HSE06 on r²SCAN geometries run on indium zinc oxide (amorphous, 5 In per 1 Zn), O atom (bonded to 3 In; 2.86 Å from the defect) at interstitial H (charge -1; as a hydroxyl; nearest metals In at 2.6 Å, In at 2.6 Å, In at 2.7 Å, Zn at 2.9 Å and In at 2.9 Å) (remark: such values missed their lab check; a learned potential made the glass; it may ionize in a larger cell; metals trap two of the electrons, and in HSE06 such forms are almost never as stable as charge +1; includes a lasting rearrangement of the glass) finished: NQCC C_Q for ¹⁷O = 4.47 MHz
HSE06 on r²SCAN geometries run on indium zinc oxide (amorphous, 1 In per 1 Zn), O atom (bonded to 3 In and 1 Zn; 3.93 Å from the defect) at interstitial H (charge +1; as a hydroxyl; nearest metals In at 2.6 Å, In at 2.7 Å, In at 2.7 Å, In at 2.8 Å and In at 2.9 Å) (remark: such values missed their lab check; a learned potential made the glass) finished: NQCC C_Q for ¹⁷O = -2.47 MHz
HSE06 on r²SCAN geometries run on gallium zinc oxide (amorphous, 2 Ga per 1 Zn), O atom (bonded to 2 Ga and 1 Zn; 2.78 Å from the defect) at interstitial H (charge -1; as a hydroxyl; nearest metals Ga at 2.3 Å, Zn at 2.4 Å, Ga at 2.5 Å, Ga at 2.5 Å and Zn at 2.7 Å) (remark: such values missed their lab check; a learned potential made the glass; metals trap two of the electrons; includes a lasting rearrangement of the glass) finished: NQCC C_Q for ¹⁷O = 5.22 MHz
LAK on r²SCAN geometries run on amorphous oxide with a metal composition of In:Ga:Zn = 3:1:1, O atom (bonded to 1 In and 2 Ga; 3.82 Å from the defect) at interstitial H (charge -1; as a hydroxyl; nearest metals Ga at 2.5 Å, In at 2.7 Å, Ga at 2.7 Å, In at 2.9 Å and Ga at 3.1 Å) (remark: such values missed their lab check; a learned potential made the glass; it may ionize in a larger cell; metals trap two of the electrons, and in HSE06 such forms are almost never as stable as charge +1; includes a lasting rearrangement of the glass) finished: NQCC C_Q for ¹⁷O = 4.18 MHz
LAK on r²SCAN geometries run on amorphous oxide with a metal composition of In:Ga:Zn = 1:2:1, O atom (bonded to 2 Ga and 2 Zn; 2.56 Å from the defect) at interstitial H (charge -1; as a hydroxyl; nearest metals Ga at 2.2 Å, Zn at 2.4 Å, Zn at 2.5 Å, Ga at 2.5 Å and Zn at 2.6 Å) (remark: such values missed their lab check; a learned potential made the glass; metals trap two of the electrons, and in HSE06 such forms are almost never as stable as charge +1; includes a lasting rearrangement of the glass) finished: NQCC C_Q for ¹⁷O = 1.79 MHz
HSE06 on r²SCAN geometries run on gallium zinc oxide (amorphous, 1 Ga per 1 Zn), O atom (bonded to 1 Ga and 2 Zn; to 2 Ga and 2 Zn without the defect; 3.39 Å from the defect) at interstitial H (charge +1; as a hydroxyl; nearest metals Ga at 2.3 Å, Zn at 2.4 Å, Zn at 2.5 Å, Ga at 2.7 Å and Ga at 2.8 Å) (remark: such values missed their lab check; a learned potential made the glass) finished: NQCC C_Q for ¹⁷O = 4.61 MHz
LAK on r²SCAN geometries run on indium gallium oxide (amorphous, 3 In per 1 Ga), O atom (bonded to 3 In and 1 Ga; 3.28 Å from the defect) at an O vacancy (charge 0; the missing O was bonded to 2 In and 1 Ga; nearest metals In at 1.9 Å, In at 2.1 Å, Ga at 2.1 Å, In at 3.4 Å and In at 3.5 Å) (remark: such values missed their lab check; a learned potential made the glass; it may ionize in a larger cell) finished: NQCC C_Q for ¹⁷O = -2.81 MHz
HSE06 on r²SCAN geometries run on amorphous oxide with a metal composition of In:Ga:Zn = 2:1:3, O atom (bonded to 1 In and 3 Zn; 3.50 Å from the defect) at an O vacancy holding one H (charge -1; as H on metal; the missing O was bonded to 1 In, 1 Ga and 1 Zn; nearest metals Zn at 1.7 Å, Ga at 1.7 Å, In at 2.3 Å, In at 2.8 Å and Zn at 3.2 Å) (remark: such values missed their lab check; a learned potential made the glass; it may ionize in a larger cell; metals trap two of the electrons, and in HSE06 such forms are almost never as stable as charge +1) finished: NQCC C_Q for ¹⁷O = -2.47 MHz
HSE06 on r²SCAN geometries run on amorphous oxide with a metal composition of In:Ga:Zn = 3:2:1, O atom (bonded to 3 In at 2.06 to 2.12 Å), defect-free, melt-quenched sample 6 (remark: such values missed their lab check; a learned potential made the glass) finished: NQCC C_Q for ¹⁷O = 4.49 MHz
HSE06 on r²SCAN geometries run on gallium zinc oxide (amorphous, 1 Ga per 2 Zn), O atom (bonded to 1 Ga and 3 Zn; 2.89 Å from the defect) at interstitial H (charge +1; as a hydroxyl; nearest metals Zn at 2.3 Å, Zn at 2.4 Å, Ga at 2.5 Å, Zn at 2.5 Å and Zn at 2.5 Å) (remark: such values missed their lab check; a learned potential made the glass) finished: NQCC C_Q for ¹⁷O = -2.42 MHz
r2SCAN meta-GGA run on amorphous-phase InGaZnO4, O atom (bonded to 1 In, 1 Ga and 2 Zn; 3.96 Å from the defect) at an O vacancy with one H 2.3 Å away (charge -1; as H on metal; the missing O was bonded to 3 In and 1 Ga; the metals nearest to the vacant site are In at 1.9 Å, In at 1.9 Å, Ga at 2.1 Å, In at 2.6 Å and Ga at 3.6 Å) (remark: such values missed their lab check; a learned potential made the glass; it may ionize in a larger cell; metals trap two of the electrons, and in HSE06 such forms are almost never as stable as charge +1; the sign means little, as η is near 1) finished: NQCC C_Q for ¹⁷O = -2.65 MHz, EFG tensor asymmetry = 0.91
LAK on r²SCAN geometries run on indium zinc oxide (amorphous, 2 In per 1 Zn), O atom (bonded to 4 Zn; 3.96 Å from the defect) at interstitial H (charge +1; as a hydroxyl; nearest metals Zn at 2.4 Å, In at 2.6 Å, In at 2.7 Å, In at 2.7 Å and Zn at 3.0 Å) (remark: such values missed their lab check; a learned potential made the glass; includes a lasting rearrangement of the glass) finished: NQCC C_Q for ¹⁷O = 3.16 MHz
LAK on r²SCAN geometries run on indium zinc oxide (amorphous, 1 In per 2 Zn), O atom (bonded to 2 In and 2 Zn; 2.85 Å from the defect) at interstitial H (charge -1; as H on metal; nearest metals In at 1.9 Å, Zn at 2.0 Å, In at 2.2 Å, In at 3.2 Å and In at 3.2 Å) (remark: such values missed their lab check; a learned potential made the glass; usually not the lowest form at this charge) finished: NQCC C_Q for ¹⁷O = -2.35 MHz
LAK on r²SCAN geometries run on amorphous In-Ga oxide (In:Ga = 2:1), O atom (bonded to 2 In and 1 Ga; to 2 In and 2 Ga without the defect; 3.19 Å from the defect) at an O vacancy holding two H (charge +2; as one H on metal and a hydroxyl; the missing O was bonded to 2 In and 1 Ga; nearest metals Ga at 1.9 Å, In at 2.2 Å, In at 2.2 Å, In at 3.4 Å and In at 3.7 Å) (remark: such values missed their lab check; a learned potential made the glass) finished: NQCC C_Q for ¹⁷O = 3.45 MHz
r2SCAN meta-GGA run on amorphous oxide with a metal composition of In:Ga:Zn = 2:3:1, O atom (bonded to 1 In and 2 Ga; 3.46 Å from the defect) at interstitial H (charge -1; as a hydroxyl; nearest metals Ga at 2.5 Å, In at 2.6 Å, In at 2.7 Å, In at 3.0 Å and In at 3.2 Å) (remark: such values missed their lab check; a learned potential made the glass; it may ionize in a larger cell; metals trap two of the electrons, and in HSE06 such forms are almost never as stable as charge +1) finished: NQCC C_Q for ¹⁷O = 4.40 MHz, EFG tensor asymmetry = 0.71
r2SCAN meta-GGA run on amorphous Ga2O3, O atom (bonded to 3 Ga; 3.43 Å from the defect) at an O vacancy holding two H (charge +2; as one H on metal and a hydroxyl; the missing O was bonded to 3 Ga; nearest metals Ga at 1.7 Å, Ga at 2.1 Å, Ga at 2.9 Å, Ga at 3.3 Å and Ga at 3.4 Å) (remark: such values missed their lab check; a learned potential made the glass) finished: NQCC C_Q for ¹⁷O = 5.96 MHz, EFG tensor asymmetry = 0.49
r2SCAN meta-GGA run on amorphous oxide with a metal composition of In:Ga:Zn = 1:3:6, O atom (bonded to 1 In, 1 Ga and 2 Zn; 3.52 Å from the defect) at interstitial H (charge -1; as a hydroxyl; nearest metals Ga at 2.3 Å, Zn at 2.3 Å, Zn at 2.6 Å, Zn at 2.7 Å and Zn at 2.8 Å) (remark: such values missed their lab check; a learned potential made the glass; metals trap two of the electrons, and in HSE06 such forms are almost never as stable as charge +1) finished: NQCC C_Q for ¹⁷O = 1.47 MHz, EFG tensor asymmetry = 0.68
LAK on r²SCAN geometries run on amorphous In-Ga oxide (In:Ga = 1:5), O atom (neighbours Ga at 1.82 Å (which has 4 O), Ga at 1.97 Å (4 O), In at 2.10 Å (5 O); 2.28 Å from the defect) at an O vacancy (charge +2; the missing O was bonded to 1 In and 2 Ga; nearest metals Ga at 2.2 Å, In at 2.3 Å, Ga at 2.7 Å, Ga at 2.9 Å and Ga at 3.3 Å) (remark: such values missed their lab check; a learned potential made the glass) finished: NQCC C_Q for ¹⁷O = 6.75 MHz, EFG tensor asymmetry = 0.24
r2SCAN meta-GGA run on indium gallium oxide (amorphous, 1 In per 1 Ga), O atom (bonded to 3 In and 1 Ga; 3.32 Å from the defect) at an O vacancy with one H 2.1 Å away (charge -1; as H on metal; the missing O was bonded to 1 In and 2 Ga; the metals nearest to the vacant site are Ga at 1.4 Å, In at 1.7 Å, Ga at 2.5 Å, Ga at 3.4 Å and Ga at 3.4 Å) (remark: such values missed their lab check; a learned potential made the glass; the structure isn't a minimum in HSE06; metals trap two of the electrons, and in HSE06 such forms are almost never as stable as charge +1) finished: NQCC C_Q for ¹⁷O = -3.74 MHz, EFG tensor asymmetry = 0.43
HSE06 on r²SCAN geometries run on amorphous oxide with a metal composition of In:Ga:Zn = 1:4:1, O atom (bonded to 1 In and 2 Ga; 3.56 Å from the defect) at interstitial H (charge -1; as a hydroxyl; nearest metals Ga at 2.5 Å, Ga at 2.7 Å, In at 2.7 Å, In at 2.7 Å and Zn at 2.8 Å) (remark: such values missed their lab check; a learned potential made the glass; metals trap two of the electrons, and in HSE06 such forms are almost never as stable as charge +1; includes a lasting rearrangement of the glass) finished: NQCC C_Q for ¹⁷O = 4.60 MHz
LAK on r²SCAN geometries run on amorphous oxide with a metal composition of In:Ga:Zn = 1:1:2, O atom (bonded to 2 In and 2 Zn; 2.58 Å from the defect) at an O vacancy with one H 4.8 Å away (charge -1; as H on metal; the missing O was bonded to 1 In and 2 Zn; the metals nearest to the vacant site are In at 1.4 Å, Zn at 2.0 Å, Zn at 2.5 Å, Zn at 3.1 Å and Zn at 3.3 Å) (remark: such values missed their lab check; a learned potential made the glass; metals trap two of the electrons, and in HSE06 such forms are almost never as stable as charge +1) finished: NQCC C_Q for ¹⁷O = 1.87 MHz
LAK on r²SCAN geometries run on amorphous-phase In2O3, O atom (bonded to 4 In; to 3 In without the defect; 2.72 Å from the defect) at an O vacancy (charge +2; the missing O was bonded to 4 In; nearest metals In at 2.3 Å, In at 2.5 Å, In at 2.5 Å, In at 2.7 Å and In at 3.7 Å) (remark: such values missed their lab check; a learned potential made the glass) finished: NQCC C_Q for ¹⁷O = -2.16 MHz
HSE06 on r²SCAN geometries run on indium gallium oxide (amorphous, 1 In per 2 Ga), O atom (bonded to 3 Ga; 2.09 Å from the defect) at interstitial H (charge -1; as a hydroxyl; nearest metals Ga at 2.4 Å, In at 2.8 Å, Ga at 2.9 Å, Ga at 3.1 Å and Ga at 3.4 Å) (remark: such values missed their lab check; a learned potential made the glass; metals trap two of the electrons, and in HSE06 such forms are almost never as stable as charge +1) finished: NQCC C_Q for ¹⁷O = 4.39 MHz
r2SCAN meta-GGA run on amorphous oxide with a metal composition of In:Ga:Zn = 10:1:1, O atom (bonded to 2 In and 1 Zn; 2.64 Å from the defect) at an O vacancy (charge +2; the missing O was bonded to 3 In; nearest metals In at 1.8 Å, In at 2.4 Å, In at 2.5 Å, In at 3.2 Å and In at 3.3 Å) (remark: such values missed their lab check; a learned potential made the glass; the sign means little, as η is near 1) finished: NQCC C_Q for ¹⁷O = -4.37 MHz, EFG tensor asymmetry = 0.90
HSE06 on r²SCAN geometries run on indium zinc oxide (amorphous, 1 In per 3 Zn), O atom (bonded to 2 In and 2 Zn; 3.23 Å from the defect) at an O vacancy holding one H (charge -1; as H on metal; the missing O was bonded to 1 In and 3 Zn; nearest metals Zn at 1.9 Å, Zn at 2.1 Å, Zn at 2.1 Å, In at 2.2 Å and Zn at 3.1 Å) (remark: such values missed their lab check; a learned potential made the glass; it may ionize in a larger cell; metals trap two of the electrons, and in HSE06 such forms are almost never as stable as charge +1) finished: NQCC C_Q for ¹⁷O = -1.76 MHz
HSE06 on r²SCAN geometries run on gallium zinc oxide (amorphous, 5 Ga per 1 Zn), O atom (bonded to 3 Ga; 3.25 Å from the defect) at an O vacancy with one H 3.9 Å away (charge -1; as H on metal; the missing O was bonded to 2 Ga and 2 Zn; the metals nearest to the vacant site are Ga at 1.4 Å, Ga at 1.7 Å, Ga at 2.1 Å, Ga at 3.0 Å and Ga at 3.6 Å) (remark: such values missed their lab check; a learned potential made the glass; metals trap two of the electrons; the sign means little, as η is near 1) finished: NQCC C_Q for ¹⁷O = -4.42 MHz
LAK on r²SCAN geometries run on amorphous oxide with a metal composition of In:Ga:Zn = 1:3:2, O atom (bonded to 3 Ga; 3.88 Å from the defect) at interstitial H (charge +1; as a hydroxyl; nearest metals Zn at 2.3 Å, Ga at 2.3 Å, Zn at 2.8 Å, Ga at 2.9 Å and Ga at 3.0 Å) (remark: such values missed their lab check; a learned potential made the glass; includes a lasting rearrangement of the glass) finished: NQCC C_Q for ¹⁷O = 4.25 MHz
HSE06 on r²SCAN geometries run on gallium zinc oxide (amorphous, 1 Ga per 5 Zn), O atom (bonded to 2 Ga and 1 Zn at 1.82 to 1.98 Å), defect-free, melt-quenched sample 3 (remark: such values missed their lab check; a learned potential made the glass) finished: NQCC C_Q for ¹⁷O = 4.82 MHz
LAK on r²SCAN geometries run on amorphous oxide with a metal composition of In:Ga:Zn = 5:1:3, O atom (bonded to 3 In and 1 Zn; 3.69 Å from the defect) at an O vacancy (charge 0; the missing O was bonded to 4 In; nearest metals In at 1.8 Å, In at 1.9 Å, In at 1.9 Å, In at 3.6 Å and In at 3.7 Å) (remark: such values missed their lab check; a learned potential made the glass) finished: NQCC C_Q for ¹⁷O = 0.93 MHz